Computed values

Compound & Symmetry & System & Theory & Result \\
\hline
WMoN$_{2}$ (tungsten molybdenum nitride) & P6$_{3}$/mmc & neutral N monovacancy, 32-atom cell, from the pure elements & PBEsol & formation energy E$_{f}$ 1.82 eV \\
Ca2Be4As3P & P1 & neutral P vacancy, 50-atom cell, from the pure elements & PBE & formation energy E$_{f}$ 3.84 eV \\
orthorhombic tridymite (silicon dioxide) & C222$_{1}$ & (110) surface plane, 4.4 Å film & PBE & avg. NN distance r$_{NN}$ 1.648 angstrom; slab thickness between the outermost nuclei 2.291 angstrom; closest atom–atom distance 1.628 angstrom \\
Sc3In & Pm-3m & (111) surface, 7.7 Å film & LDA & density of electronic states g(E) within roughly 0.2 eV on either side of the Fermi level 1.665 states/eV per atom \\